Simulation summary

a (0001)-oriented rhombohedral Co2Ga4Mn surface [R-3m, no. 166] was studied in r²SCAN, where its ΔE_ads of undissociated NH3 at the r²SCAN level equals -0.84 eV.
Within r²SCAN, a (11-22)-oriented hexagonal Pb4Th5 surface [P6_3/mcm, no. 193] is found to have a ΔE_ads of undissociated NH3 at the r²SCAN level of -1.06 eV.
The (100) surface of Ca3AlO [Pm-3m] was studied in r²SCAN, where its ΔE_ads of undissociated NH3 at the r²SCAN level equals -0.59 eV.
The (110) surface of Zr3Te [I-4] was studied in r²SCAN, where its ΔE_ads of undissociated NH3 at the r²SCAN level equals -0.97 eV.